At the MACE-MPA-0 (machine-learned potential) level, TaMnGa in I4mm, tetragonal (remark: doubtful: it relaxed to a cell whose proportions differ from the given one's by over 8%) shows a Hill shear modulus of 44.91 GPa, a Hill-averaged Young's modulus of 120.6 GPa, an elastic stiffness c11 of 177.7 GPa, an elastic stiffness c12 of 117.4 GPa, an elastic stiffness c13 of 112.9 GPa and an elastic stiffness c33 of 130.7 GPa.

At the DFT-r2SCAN level, Mo2RhPt in Cmmm (+2.25% shear strain between [100] and [010]) shows a mean nearest-neighbour distance of 2.715 Å, a shortest Pt–X distance (X in the first shell) of 2.715 Å and a largest Pt–ligand distance in the first coordination shell of 2.806 Å.

At the DFT-HSE06 level, MgSc2Fe in P4/mmm, tetragonal ((001) in-plane biaxial strain of -2%) shows an E(ε) − E(0) of 8.052 meV atom⁻¹ and a mean in-plane stress σ∥ (positive = tensile) of -3.369 GPa.

At the DFT-r2SCAN level, Co2Ag2Cu3 in R3m, rhombohedral (at a pressure of 9 GPa) shows an atomic volume of 12.5 A^3/atom.

At the DFT-r2SCAN level, TiW4 in I4/m, tetragonal shows an average DOS within approximately ±0.2 eV of the Fermi level of 0.556 states/eV per atom.

At the rMS-RPBEl level, Ti6MgS2 in P-62m (remark: doubtful: it includes the strain energy of another functional's geometry) shows a formation enthalpy of -0.41 eV atom⁻¹.

At the DFT-PBEsol level, Fe2Ir4Cu3 in C2/m, monoclinic shows an average of the 12 shortest interatomic distances from the Cu site of 2.613 Å.

According to DFT-HSE06, Ru2TaVO8 in Imm2, orthorhombic ((010) in-plane biaxial strain of -1.2%) has a theoretical electronic band gap of 0.00 eV.

According to MS1, NbHfPt2S8 in C2/m, monoclinic has an average DOS within approximately ±0.4 eV of the Fermi level of 0.224 states/eV per atom.

At the HSEsol level, Mg2Ru3O8 in C2/m, monoclinic shows a highest spin magnetic moment among all atomic sites of 1.331 μB.

At the DFT-PBEsol level, Hf2ZrNi4Si4 in Immm, orthorhombic (ε_[001] = -1%, uniaxial) shows a theoretical electronic band gap of 0.00 eV.

At the DFT-r2SCAN level, Sr2LuInTe4 in P2/m, monoclinic (at a pressure of 1 GPa) shows a largest In–ligand distance in the first coordination shell of 3.268 Å and a dilatation ΔV/V of -2.544 %.